DFT results

When YPd2Au8 in C2/m is calculated with r²SCAN, the real part of the dielectric constant at a wavelength of 633 nm is -6.4 and the imaginary dielectric function ε_2(633 nm) is 18.

When Ta3AsTe3 in P6_3/m is calculated with r²SCAN, the real part of the dielectric constant at a wavelength of 633 nm is 4.4 and the imaginary dielectric function ε_2(633 nm) is 10.

We ran r²SCAN on Sr3In8Ga3 in Immm and found that its real part of the dielectric constant at a wavelength of 633 nm is -6.0 and its imaginary dielectric function ε_2(633 nm) is 26.

We ran r²SCAN on Ti3MoGa in Cmcm and found that its real part of the dielectric constant at a wavelength of 633 nm is 0.85 and its imaginary dielectric function ε_2(633 nm) is 29.

We ran r²SCAN on MnPt6Sn in P4/mmm and found that its real part of the dielectric constant at a wavelength of 633 nm is -2.1 and its imaginary dielectric function ε_2(633 nm) is 32.

When Ba2Pt3AuGa4 in P-4m2 is calculated with r²SCAN, the real part of the dielectric constant at a wavelength of 633 nm is -11 and the imaginary dielectric function ε_2(633 nm) is 15.

We ran r2SCAN+rVV10 on Sr2IrZn in R3m and found that its real part of the dielectric constant at a wavelength of 633 nm is -3.2 and its imaginary dielectric function ε_2(633 nm) is 11.

We ran r²SCAN on ScZnIn in P6_3mc and found that its real part of the dielectric constant at a wavelength of 633 nm is -1.1 and its imaginary dielectric function ε_2(633 nm) is 19.

We ran r²SCAN on CaPd4InSn2 in R-3m and found that its real part of the dielectric constant at a wavelength of 633 nm is -4.0 and its imaginary dielectric function ε_2(633 nm) is 10.

When CaMg3Ga2 in C2/m is calculated with r²SCAN, the real part of the dielectric constant at a wavelength of 633 nm is -6.4 and the imaginary dielectric function ε_2(633 nm) is 24.

We ran r²SCAN on Pd6AuTe in Fm-3m and found that its real part of the dielectric constant at a wavelength of 633 nm is -6.0 and its imaginary dielectric function ε_2(633 nm) is 23.

We ran r²SCAN on TaP2 in C2/m and found that its real part of the dielectric constant at a wavelength of 633 nm is 20 and its imaginary dielectric function ε_2(633 nm) is 14.

We ran r²SCAN on Zr6IrIn in R-3 and found that its real part of the dielectric constant at a wavelength of 633 nm is -4.5 and its imaginary dielectric function ε_2(633 nm) is 24.

When AgTaS2 in P63/mmc is calculated with r²SCAN, the real part of the dielectric constant at a wavelength of 633 nm is 9.9 and the imaginary dielectric function ε_2(633 nm) is 12.

We ran r²SCAN on YPt2GeSi in P4/nmm and found that its real part of the dielectric constant at a wavelength of 633 nm is -4.8 and its imaginary dielectric function ε_2(633 nm) is 14.

We ran r²SCAN on Pt12In3Ge in P4/mmm and found that its real part of the dielectric constant at a wavelength of 633 nm is 7.3 and its imaginary dielectric function ε_2(633 nm) is 44.

We ran r2SCAN+rVV10 on Y2As in Cmcm and found that its real part of the dielectric constant at a wavelength of 633 nm is 0.86 and its imaginary dielectric function ε_2(633 nm) is 11.

When Y2Pd2Cu in Immm is calculated with r²SCAN, the real part of the dielectric constant at a wavelength of 633 nm is -3.3 and the imaginary dielectric function ε_2(633 nm) is 14.

We ran r²SCAN on BaAu2Si in Pm and found that its real part of the dielectric constant at a wavelength of 633 nm is 1.6 and its imaginary dielectric function ε_2(633 nm) is 15.

We ran r²SCAN on gamma-ZrNiH3 and found that its real part of the dielectric constant at a wavelength of 633 nm is 3.9 and its imaginary dielectric function ε_2(633 nm) is 13.

When CuAuAl2 in Pmm2 is calculated with r²SCAN, the real part of the dielectric constant at a wavelength of 633 nm is -16 and the imaginary dielectric function ε_2(633 nm) is 27.

When Sc3Zn4Sn2 in C2/m is calculated with r²SCAN, the real part of the dielectric constant at a wavelength of 633 nm is 4.4 and the imaginary dielectric function ε_2(633 nm) is 19.

When Hf2IrZn in P4/mmm is calculated with r²SCAN, the real part of the dielectric constant at a wavelength of 633 nm is 2.5 and the imaginary dielectric function ε_2(633 nm) is 22.

We ran r²SCAN on CaLaRh2 in P4/mmm and found that its real part of the dielectric constant at a wavelength of 633 nm is -3.3 and its imaginary dielectric function ε_2(633 nm) is 15.

When Y2CuAl in Fm-3m is calculated with r²SCAN, the real part of the dielectric constant at a wavelength of 633 nm is -0.67 and the imaginary dielectric function ε_2(633 nm) is 17.

When Au6GaGe2 in C2/m is calculated with r²SCAN, the real part of the dielectric constant at a wavelength of 633 nm is -19 and the imaginary dielectric function ε_2(633 nm) is 18.

When Y4ScIr5 in P4/mmm is calculated with r²SCAN, the real part of the dielectric constant at a wavelength of 633 nm is -9.5 and the imaginary dielectric function ε_2(633 nm) is 10.

When LaPd5Sn in P4/mmm is calculated with r²SCAN, the real part of the dielectric constant at a wavelength of 633 nm is 3.0 and the imaginary dielectric function ε_2(633 nm) is 23.

When Ba2MnS4 in I4/mmm is calculated with r2SCAN+rVV10, the real part of the dielectric constant at a wavelength of 633 nm is 5.7 and the imaginary dielectric function ε_2(633 nm) is 4.6.

When Y3MgCu2AgIn2 in Amm2 is calculated with r²SCAN, the real part of the dielectric constant at a wavelength of 633 nm is -2.2 and the imaginary dielectric function ε_2(633 nm) is 22.

When Cr2Pt8P in P4/mmm is calculated with r²SCAN, the real part of the dielectric constant at a wavelength of 633 nm is -4.4 and the imaginary dielectric function ε_2(633 nm) is 30.

We ran r²SCAN on Pd2PtB in Imm2 and found that its real part of the dielectric constant at a wavelength of 633 nm is -7.9 and its imaginary dielectric function ε_2(633 nm) is 18.